With DFT-PBE, we obtain for SiO2 (I4/mmm) (+1% biaxial strain in the (001) plane) a calculated band gap of 5.2 eV. As measured, unstrained SiO2 (phase not stated) has a band gap of 9.0 eV (300 K).